DFT results

When ordered Mg0.5Zn0.5O in P3m1 is calculated with LDA, the computed band gap is 1.83 eV. Experimentally, Mg0.5Zn0.5O (alloy) has a band gap of 4.5 eV (film).

When WHf2SiO8 in Pm (at 4.5 GPa) is calculated with vdW-DF-C09, the computed band gap is 0.00 eV.

When wurtzite MgTe in P63mc is calculated with HSE06, the computed band gap is 3.14 eV. Experiment gives it a band gap of 3.49 eV (β, wurtzite, direct).

When Cu2ZnSnS3Se in P1 (+1.2% uniaxial strain along [010]) is calculated with PBE0, the computed band gap is 1.86 eV.